Simulation summary

* tetragonal Cl4 Cs2 Yb1 (I4/mmm), (001) biaxial strain, ε∥ = +1.5%, ε⊥ = 0: DFT-PBEsol (remark: doubtful) shortest distance from Cl to its first shell of neighbours 2.662 Å, longest distance from Cl to its first shell of neighbours 2.673 Å